First-principles data

With r2SCAN, we obtain for CuRhV₆ [No. 200] (remark: metallic, and in good metals electrons carry most of the heat) a Pugh ratio (K/G) of 2.21, a speed of longitudinal sound waves of 6.78 km/s, a S-wave velocity V_S of 3.60 km/s, an average speed of sound of 4.03 km/s, a Debye temperature of 509 K and a minimum lattice thermal conductivity of 1.4 W m-1 K-1.
Calculations on RhBa₂As [No. 38] with r²SCAN+rVV10 yield an EFG tensor eigenvalue V_zz for Rh of -17.1 ×10²¹ V/m², an asymmetry parameter of the electric field gradient at Rh of 0.05, an EFG tensor eigenvalue V_zz for As of -4.87 ×10²¹ V/m², an asymmetry parameter of the electric field gradient at As of 0.61, an unsigned quadrupole coupling constant (QCC) of As of 36.6 MHz and a position of the highest-frequency peak in the arsenic NQR spectrum of 19.4 MHz.